Calculated properties

At the DFT (r2SCAN) level, a Nb_Ta center in C2N2TaTi3 (R-3m, rhombohedral) (1 in 4) shows an electronic DOS in a window of about ±0.4 eV centered on the Fermi energy of 0.363 states/eV per atom.
According to hybrid DFT (HSE06), a Sn_W center in tungsten diarsenide (C2/m, monoclinic) (16.7% Sn) has an electronic DOS in a window of about ±0.4 eV centered on the Fermi energy of 0.341 states/eV per atom.
According to hybrid DFT (HSE06), As3Sc4Te (Cmmm, orthorhombic) has an electronic DOS in a window of about ±0.4 eV centered on the Fermi energy of 0.236 states/eV per atom.
At the DFT (r2SCAN) level, a neutral V_Mn center in FeGeMn (P-62m, hexagonal) (27-atom cell) shows an electronic DOS in a window of about ±0.4 eV centered on the Fermi energy of 0.545 states/eV per atom, a spin polarisation of the electronic states near the Fermi level of -56.05 %, a net spin magnetisation per cell of 43.03 Bohr magnetons and a maximum site-projected spin moment of 3.352 Bohr magnetons.
At the OFR2 level, a neutral V_Se center (next to 4 Ni) in Ni5PdSe8 (I-4m2, tetragonal) (28-atom cell) shows an electronic DOS in a window of about ±0.4 eV centered on the Fermi energy of 0.580 states/eV per atom.
At the DFT (r2SCAN) level, SmTl (Pm-3m, cubic) shows an electronic DOS in a window of about ±0.4 eV centered on the Fermi energy of 2.514 states/eV per atom, a spin polarisation of the electronic states near the Fermi level of 79.63 % and a maximum site-projected spin moment of 5.740 Bohr magnetons.
According to hybrid DFT (HSE06), Cu5Pd4 (Immm, orthorhombic) has an electronic DOS in a window of about ±0.4 eV centered on the Fermi energy of 0.283 states/eV per atom.
According to hybrid DFT (HSE06), a Hf_Ca center in BaCaGa2Pt2 (P-3m1, trigonal) (1 in 4) has an electronic DOS in a window of about ±0.4 eV centered on the Fermi energy of 0.502 states/eV per atom.